Calculated properties

a-InGaZnO$_4$, Zn atom (bonded to 4 O; 2.91 Å from the defect) at interstitial H (charge -1; as H on metal; nearest metals Ga at 1.6 Å, Ga at 2.6 Å, In at 2.7 Å, Zn at 2.9 Å and Ga at 3.0 Å)
functional: LAK on r²SCAN geometries
remark: such values missed their lab check; a learned potential made the glass; usually not the lowest form at this charge
zinc-67 quadrupolar coupling C_Q: -22.0 MHz